| Compound | Symmetry | System | Method | Remark | Result |
|---|---|---|---|---|---|
| amorphous In-Ga-Zn oxide (In:Ga:Zn = 1:4:1) | - | Ga atom (with a share of the trapped electrons; neighbours O at 1.88, 1.90 and 1.91 Å; nearest metal Ga at 2.44 Å; 2.62 Å from the defect) at an O vacancy holding one H (charge -1; as H on metal; the missing O was bonded to 1 In, 2 Ga and 1 Zn; nearest metals Ga at 1.7 Å, Zn at 2.1 Å, In at 2.3 Å, Ga at 2.6 Å and Ga at 3.4 Å) | LAK on r2SCAN geometries | such values missed their lab check; a learned potential made the glass; metals trap two of the electrons, and in HSE06 such forms are almost never as stable as charge +1; includes a lasting rearrangement of the glass | nuclear quadrupole coupling constant C_Q of ⁷¹Ga -17.6 MHz; EFG asymmetry parameter η 0.80 |
| ZrO2 (polar orthorhombic Pca2₁) doped with Nd on 6.25% of the cation sublattice and charge-balanced by vacancies on 1.56% of O sites | - | (001) film, biaxial strain ε = -2%, one quasi-random cation arrangement in a Zr30Nd2O63 cell | r2SCAN+rVV10 | - | effective CN of Nd 6.5; average length of bonds to Nd 2.339 angstrom; effective CN of Zr 6.7; average length of bonds to Zr 2.129 angstrom; effective CN of O 3.3; average length of bonds to O 2.133 angstrom |
| HSiMe3 adsorbed on clean Pd(111) | - | coverage 0.95 per nm², reacted: split into SiC3H9 (on Pd) and H (on Pd), 1 Si-H bond opened | rev-vdW-DF2 | the same calculation in r2SCAN+rVV10 missed its lab check; other products may be lower | reaction energy for chemisorption from the gas, with reaction at the surface (negative = exothermic) -1.87 eV |
| fluorinated monoclinic HfO2(001) with 7.6 bridging F per nm² | - | recoil ejection of HfF2 from the surface, HfF2 with its shared ligands kicked outward normal to the surface, its Hf bonded to 4 surface O atoms and its F atoms making 2 bonds to surface Hf, Hf 1.13 Å under the uppermost atom, 1.06 nm², 0 K | r²SCAN | - | average QTAIM charge of the O atoms directly bonded to it before the impulse -1.28 e |
| interstitial Si near the interface of SiO2 on Si(001) (model 3) | - | 5.4 Å on the Si side of interface 1, coordinated by 4 Si at charge +2 and by 4 Si at charge -1 | TASK | one site in one model; a metastable level in HSE06; its depth differs with its charge; the same calculation in HSE06 missed its lab check | (+2/+1) charge transition level above the Si VBM 0.38 eV |
| O loss from adsorbed HCHO to give CH2* and O* on Mo(110) after preadsorption of 2.3 C5H5 per nm² | - | 1.75 nm² surface supercell | r2SCAN+rVV10//rev-vdW-DF2 | the same calculation in rev-vdW-DF2 missed its lab check on clean surfaces' barriers; any barrier to entering the layer is left out | transition-state energy referenced to the vapor-phase reactant -2.12 eV |
| SiO2(101) (α-cristobalite, 4.9 single silanols/nm²) | - | band of the rock of CH3 bonded to Si (mixed with the antisymmetric Si-C stretch of CH3 bonded to Si; the 2nd highest in wavenumber of 3 such; 2 modes per cell) at the reacting site before the step O-SiMe3* + Si2Cl6 → O-Si(SiCl3)Cl2* + SiMe3Cl (earlier: SiMe3(NMe2) binds at O-H and loses NMe2 as HNMe2; SiCl3 = trichlorosilyl), 1.6 nm² supercell | PBEsol | such values missed their lab check in r2SCAN+rVV10 | intensity-weighted average harmonic wavenumber 740 cm-1 |
| W(110) (clean surface) | - | C atom (in C2H4; bonded to 2 H and C, and to 2 W of the surface) of the adsorbed product of the step Et* → CH2=CH2* + H* (earlier: Et is adsorbed alone), surface coverage 0.88 nm⁻² | r2SCAN+rVV10 | the product may have lower forms | shortest C-H bond distance 1.09 angstrom; longest C–H bond length 1.13 angstrom; bonded C–C distance 1.51 angstrom; minimum C–W bond distance to the substrate 2.17 angstrom; largest C(adsorbate)–W(surface) bond distance 2.48 angstrom; height above the topmost non-hydrogen atom of the adsorbate-free surface 1.9 angstrom |
| gaseous IrH(CH3O)Cl3 | - | - | r2SCAN-D4//ωB97X-D3(BJ) | the singlet is spin-contaminated, so the true gap may be twice this; strong spin-orbit coupling is left out | relative energy of the singlet (triplet taken as zero) 15.5 kJ mol⁻¹ |
| gallium substituting for aluminum near the interface of amorphous Al2O3 on amorphous InGa3Zn2O8 | - | 0.8 Å into the amorphous Al2O3 from interface 1, at a site bonded to 6 O, Fermi level at the VBM of amorphous InGa3Zn2O8, against α-Ga and fcc Al | r²SCAN | one site in one model; not checked against measurements | E_form(q = 0) 3.05 eV |
| amorphous oxide with a metal composition of In:Ga:Zn = 2:1:1 | - | In atom (bonded to 6 O; 3.26 Å from the defect) at an O vacancy holding one H (charge -1; as H on metal; the missing O was bonded to 1 In and 2 Ga; nearest metals Ga at 1.9 Å, Ga at 2.0 Å, In at 2.3 Å, In at 3.0 Å and Zn at 3.5 Å) | LAK on r2SCAN geometries | such values missed their lab check, which had only other elements; a learned potential made the glass; it may ionize in a larger cell; metals trap two of the electrons, and in HSE06 such forms are almost never as stable as charge +1 | indium-115 quadrupolar coupling C_Q -169 MHz |
| HfZrO4 | Pc | Sc on Hf's site next to Y on Zr's site, an ordered alloy, in its lowest form at each charge | r²SCAN | not checked against measurements | relaxation volume ΔV_rel of the 0 charge state 10.9 Å³; strain derivative of the formation energy in charge state 0 under tensile biaxial strain in the (001) plane -135 meV/%; dE_f/dε (uniaxial stress ∥ [100], tensile ε > 0, q = 0) 3 meV/% |
| hydroxylated α-Al2O3(0001), with 5.1 terminal OH and 5.1 bridging OH per nm² | - | reaction O-H* + MgCp2 → O-Mg(C5H5)* + CpH (first ligand exchange), 1.37 nm² cell | r2SCAN+rVV10 | not checked against measurements; a ligand has slipped in that state; includes a rearrangement of the surface; other bonds change too | energy of adsorption of the unreacted species (exothermic taken as negative) -1.52 eV |
| amorphous oxide with a metal composition of In:Ga:Zn = 4:2:3 | - | Ga atom (neighbours O at 1.82 and 1.97 Å; H at 1.68 Å; nearest metal Zn at 2.76 Å; 1.68 Å from the defect) with the most spin in its sphere at an O vacancy holding one H (charge 0; as H on metal; the missing O was bonded to 1 In, 1 Ga and 1 Zn; nearest metals Ga at 2.1 Å, Zn at 2.2 Å, In at 2.5 Å, Zn at 3.0 Å and Zn at 3.5 Å) | LAK on r2SCAN geometries | a learned potential made the glass; it may ionize in a larger cell; this form is never the stable one in HSE06 | l = 0 component of the spin population in the atom's PAW augmentation sphere 0.149 electrons; p-electron spin moment of the atom within its PAW sphere 0.121 electrons; d-orbital spin population in the atom's PAW sphere -0.003 electrons |
| a 6-layer stack of BN in Ab Ca Ab Bc Ca Ab stacking | - | sites lettered from the bottom, anions in capitals | HSE06 on r2SCAN+rVV10 geometries | not checked against measurements | mean on-site electrostatic potential of layer 2 with respect to that of layer 1 (layers labeled from the bottom) -86.9 mV; mean on-site electrostatic potential of layer 3 with respect to that of layer 2 (layers labeled from the bottom) 115.9 mV; mean on-site electrostatic potential of layer 4 with respect to that of layer 3 (layers labeled from the bottom) 119.2 mV; mean on-site electrostatic potential of layer 5 with respect to that of layer 4 (layers labeled from the bottom) 116.6 mV; mean on-site electrostatic potential of layer 6 with respect to that of layer 5 (layers labeled from the bottom) 90.1 mV |
| amorphous In-Ga oxide (In:Ga = 1:1) | - | Ga atom (bonded to 4 O; 2.94 Å from the defect) at an O vacancy holding one H (charge +1; as H on metal; the missing O was bonded to 3 Ga; nearest metals Ga at 1.7 Å, Ga at 2.0 Å, Ga at 2.3 Å, Ga at 3.3 Å and In at 3.5 Å) | r²SCAN | such values missed their lab check; a learned potential made the glass; the sign means little, as η is near 1 | nuclear quadrupole coupling constant C_Q of ⁷¹Ga -13.6 MHz; EFG asymmetry parameter η 0.98 |
| amorphous oxide with a metal composition of In:Ga:Zn = 2:3:1 | - | O atom (neighbours Ga at 1.85 Å (which has 4 O), Ga at 1.91 Å (4 O), In at 2.29 Å (5 O); 1.82 Å from the defect) at an O vacancy (charge +2; the missing O was bonded to 1 In, 2 Ga and 1 Zn; nearest metals Ga at 1.9 Å, Ga at 2.2 Å, Zn at 2.3 Å, In at 2.7 Å and Ga at 3.0 Å), broadened by 1 eV, energy scale aligned to the experimental peak of ZnO | r2SCAN with half a core hole | such values missed their lab check; a learned potential made the glass | O K-edge onset energy (σ = 0.25 Mb) 532.06 eV; E_centroid (O K-edge XAS, 528–548 eV) 538.80 eV; energy position of peak 1 of 5 in the O K-edge X-ray absorption near-edge structure 534.4 eV; O K-edge photoabsorption peak location (no. 2 of 5) 537.2 eV; O K-edge absorption peak energy (3rd of 5 peaks) 539.8 eV; X-ray absorption peak energy Ep (O K edge, 4th of 5 peaks) 543.7 eV |
| zinc-blende AlP | - | Li incorporated on the Al sublattice | HSE06 | a further charge may be stable | lowest stable net charge -2 e |
| Pd2Al3 | P-3m1 | suspended 0.64 nm diameter [10-10]-oriented nanowire, 15-atom Al9Pd6 repeat unit | RPBE on rescaled r2SCAN geometries | this method missed its lab check on elements' work functions; partly reconstructed from the ideal cut | electron work function 4.15 eV |
| H3PO4 attack on a SiF3-OSiH3 cluster representing SiO2 with Si–O bond rupture in aqueous medium | - | plus 6 explicit H2O, etchant conc. 1 M, proceeding associatively | LC-ωPBE-D3(BJ)/SMD//B3LYP-D4 | this method missed its lab check | largest free energy barrier at 25 °C measured from the reactants or any preceding minimum 46.9 kJ mol⁻¹; lg(k/s⁻¹) per bond from Eyring theory at 25 °C and c(etchant) = 1 mol/L 4.6 |
| amorphous oxide with a metal composition of In:Ga:Zn = 1:3:6 | - | Ga atom (bonded to 4 O; 3.30 Å from the defect) at an O vacancy holding one H (charge -1; as H on metal; the missing O was bonded to 2 Ga and 1 Zn; nearest metals Ga at 1.7 Å, Zn at 1.9 Å, Ga at 2.5 Å, Zn at 3.2 Å and Ga at 3.3 Å) | LAK on r2SCAN geometries | such values missed their lab check; a learned potential made the glass; it may ionize in a larger cell; metals trap two of the electrons, and in HSE06 such forms are almost never as stable as charge +1 | nuclear quadrupole coupling constant C_Q of ⁷¹Ga 10.3 MHz |
| the reaction WO2Cl2* → WO2Cl* + Cl* on Si-terminated tetragonal WSi2(112) precovered with 7.2 H per nm² | - | 1.24 nm² cell | harmonic transition-state theory on rev-vdW-DF2 | this method missed its lab check on clean surfaces' barriers; the saddle has no imaginary mode on a rigid slab; the layer rearranges into a higher form than its reference, and a lower one may exist; may be too fast, as any rise to the separated fragments isn't counted | log10 γ (reaction probability per gas-phase collision with the surface, no blocking by the layer, 300 °C) 0.0 |
| Ta2N | P-31m | P interstitial migration, P on the N site with that N atom displaced, fastest direction, in the (001) plane, 1 bar each of PH3 and H2, dilute limit, no compound formation | RPBE + harmonic transition-state theory on rescaled r2SCAN geometries and vibrations | not checked against measurements; the lowest interstitial has a host atom off its site, which may take a high barrier to reach; in the undisturbed crystal it would dissolve less, bind to vacancies more strongly and perhaps move faster; one saddle of the network is mostly a move of host atoms, with an assumed prefactor; reaching this path from the most stable site may cost more | log₁₀ of the permeability Φ (atoms m⁻¹ s⁻¹) at 100 °C -43.9; log₁₀ of the permeability Φ (atoms m⁻¹ s⁻¹) at 400 °C -14.3; log₁₀ of the permeability Φ (atoms m⁻¹ s⁻¹) at 800 °C -0.4 |
| sinoite (Si2N2O) | - | Al–B complex (Al_Si–B_Si), charge +1, spin 3/2, about C1 symmetry, nucleus: Al with 1 O at 1.67 Å and 3 N at 1.79 to 1.90 Å, part of the defect, 1.89 Å from the atom with the most spin | r2SCAN on HSE06 geometries | - | e²qQ/h of ²⁷Al -9.43 MHz; Voronoi spin population of the atom -0.008 electrons |
| H3PO4-mediated hydrolytic scission of the Si–O bond in aqueous SiF3-OAl(OH)2(H2O) (a molecular model of aluminum silicate) | - | plus 3 explicit H2O, etchant conc. 1 M, proceeding associatively | ωB97M-V/SMD//B3LYP-D4 | this method missed its lab check; the metal has fewer neighbors than in many solids, so may react far more easily than its film; the metal may hold too few waters; forms with a further bridge, which can be much lower, were left out | gas-phase electronic term ΔE‡_gas of the Gibbs energy of activation at 25 °C 239.3 kJ mol⁻¹; implicit-solvent correction to the activation free energy at 25 °C -203.1 kJ mol⁻¹; zero-point correction to the Gibbs free energy barrier at 25 °C 0.6 kJ mol⁻¹; thermal contribution to the activation enthalpy (excluding zero-point energy) at 25 °C -5.9 kJ mol⁻¹; −TΔS contribution to ΔG‡ at 25 °C 14.4 kJ mol⁻¹ |
| β phase of the clean GaAs(001)-c(4×4) surface | - | reaction AsH2C(CH3)3(g) → AsHC(CH3)3* + H* (dissociative adsorption) at the two atoms of one dimer (bare As and bare As), central dimer of the block, 1.28 nm² surface cell | RPBE//r2SCAN+rVV10 | not checked against measurements | precursor-state adsorption energy before reaction (negative = bound) 0.25 eV; reaction energy at the most stable site found, from separated reactants to product 0.25 eV |
| hydroxylated (-111) surface of monoclinic ZrO2 with 4.5 bridging OH groups per nm² | - | Ta atom (in C12H29N3Ta; bonded to 3 N, and to 2 O of the surface) of the adsorbed product of the step O-H* + Ta(NtBu)(NEt2)3 → O-Ta(NtBu)(NEt2)2* + HNEt2, surface coverage 0.75 nm⁻² | r2SCAN ΔSCF on r2SCAN+rVV10 geometries | not checked against measurements; the product may have lower forms; less sure for a transition metal in a compound | core-level Ta 4f7/2 binding-energy shift (relative to Ta bonded to 4 N in gaseous Ta(NtBu)(NEt2)3) 0.49 eV; initial-state part of the Ta 4f7/2 shift (relative to Ta bonded to 4 N in gaseous Ta(NtBu)(NEt2)3) 1.50 eV; final-state (screening) part of the Ta 4f7/2 shift (relative to Ta bonded to 4 N in gaseous Ta(NtBu)(NEt2)3) -1.01 eV |
| Ta substituting for Ti at the (131) twin boundary in C54 TiSi2 | - | one solute atom per 0.73 nm², with a the shortest axis and c the longest | PBEsol | not checked against measurements | Rice-Wang embrittlement energy per solute atom, signed negative for embrittlers and positive for cohesion enhancers, solute at its lowest-energy site on either fracture surface -0.02 eV |
| intergranular diffusion of C along the Σ9 (221)[1-10] symmetric tilt boundary in fcc Au | - | - | PBEsol | the same calculation in r2SCAN missed its lab check | energy of the segregated solute minus that at its most stable site in bulk Au -0.73 eV |
| amorphous In-Zn-O with In:Zn = 1:5 | - | O atom (of a hydroxyl; neighbours Zn at 2.01 Å (which has 4 O), Zn at 2.14 Å (4 O), In at 2.49 Å (6 O); H at 0.976 Å; 0.98 Å from the defect) at interstitial H (charge +1; as a hydroxyl; nearest metals Zn at 2.4 Å, Zn at 2.4 Å, Zn at 2.6 Å, Zn at 2.6 Å and In at 2.7 Å), broadened by 1 eV, energy scale aligned to the experimental peak of ZnO | r2SCAN with half a core hole | not checked against measurements; a learned potential made the glass | absolute height of the 1st of 2 peaks in the oxygen K-edge absorption spectrum 1.61 Mb; cross section at the 2nd of 2 maxima in the O K-edge NEXAFS 0.52 Mb |
| attack of aqueous H3PO4 that severs the Zn–O bond of Zn(OH)(H2O)2–OZn(OH)(H2O)2 (a molecular model of indium, gallium, zinc or tin oxides such as IGZO or ITO) | - | plus 3 explicit H2O, etchant conc. 1 M, route beginning with attachment of the incoming group to the metal | PBE0-D3(BJ)/SMD//B3LYP-D4 | this method missed its lab check; the metal has fewer neighbors than in many solids, so may react far more easily than its film; the metal may hold too few waters; ωB97M-V's barriers on metals are below measured ones; forms with a further bridge, which can be much lower, were left out | largest free energy barrier at 25 °C measured from the reactants or any preceding minimum 29.7 kJ mol⁻¹; lg(k/s⁻¹) per bond from Eyring theory at 25 °C and c(etchant) = 1 mol/L 7.6 |
| amorphous In-Zn-O with In:Zn = 5:1 | - | O atom (bonded to 4 In; 2.98 Å from the defect) at interstitial H (charge -1; as H on metal; nearest metals In at 1.8 Å, In at 2.1 Å, In at 2.8 Å, In at 3.1 Å and In at 3.2 Å) | HSE06 on r2SCAN geometries | such values missed their lab check; a learned potential made the glass; usually not the lowest form at this charge | ¹⁷O NMR quadrupolar coupling parameter C_Q 2.00 MHz |